Crystal	Space group	Functional	Remark	Result
monoclinic vanadium(IV) carbonate	No. 14	r2SCAN+U	-	average vanadium spin moment with its induced spin polarisation included 1 μB
monoclinic CaFe(SO4)2	No. 12	r2SCAN+U	-	average iron spin moment with its induced spin polarisation included 4 μB
Ca3CoMnO6	C2/c	r2SCAN+U	-	average cobalt spin moment with its induced spin polarisation included 3 μB; average manganese spin moment with its induced spin polarisation included 3 μB
monoclinic MnCl2·2H2O	No. 12	r2SCAN+U+rVV10	-	average manganese spin moment with its induced spin polarisation included 5 μB
tetragonal Y2MnZnC	No. 123	DFT (r2SCAN)	With all its spins parallel, the crystal lies 246 meV per spin above this order in r2SCAN, which is far more than in the model. So its spins don't follow the model, and none of these values can be relied on	average manganese spin moment with its induced spin polarisation included 2.52 μB
PbMn(SO4)2	P43212	r2SCAN+U	-	average manganese spin moment with its induced spin polarisation included 5 μB
monoclinic Ag2PdF8	No. 14	DFT (r2SCAN)	-	average silver spin moment with its induced spin polarisation included 1 μB
Tl2Ni(H2P2O7)2·2H2O	P-1	r2SCAN+U+rVV10	-	average nickel spin moment with its induced spin polarisation included 2 μB
triclinic La2MgMoO6	No. 2	r2SCAN+U	-	average molybdenum spin moment with its induced spin polarisation included 2 μB
tetragonal Rb2BaOs2O7	No. 139	DFT (r2SCAN)	-	average osmium spin moment with its induced spin polarisation included 2.38 μB
FePtAl2	P4/mmm	DFT (r2SCAN)	-	average iron spin moment with its induced spin polarisation included 2.04 μB
orthorhombic GdMn2O5	No. 55	r2SCAN+U	-	average gadolinium spin moment with its induced spin polarisation included 7 μB